DFT results

r²SCAN predicts that a (10-1)-oriented HfTi<sub>3</sub>N surface (C2/m, #12) has a r²SCAN adsorption energy E<sub>ads</sub> of molecularly adsorbed H<sub>2</sub>O of -1.24 eV.
HSE06 predicts that Ti2Sn3O10 (Cmm2) has a calculated minimum direct band gap of 3.59 eV.
r2SCAN+rVV10 gives ordered Mg<sub>0.2</sub>Zn<sub>0.8</sub>Se (I-4, #82) a cell volume per atom of 23 Å^3/atom.
r²SCAN gives the (20-1) surface of KNaMg3O4 (Cm) (remark: may be polar) a surface energy γ of 0.8 J m⁻².
r²SCAN predicts that a (10-1)-oriented Sc<sub>6</sub>GeS<sub>5</sub> surface (C2/m, #12) has a surface energy γ of 0.7 J m⁻².
r2SCANh gives Sr16Ge15TaO48 (Fm-3m) a calculated energy band gap of 0.0 eV.
r²SCAN predicts that TbHf4N6 (Cmcm) has a bulk modulus K of 229 GPa.
r2SCAN+U gives a neutral oxygen vacancy defect (Vac<sub>O</sub>) in Ni<sub>2</sub>GaO<sub>2</sub>(BO<sub>3</sub>) (Pbam, #55) (O-rich) a ΔE<sub>f</sub> of 5.3 eV.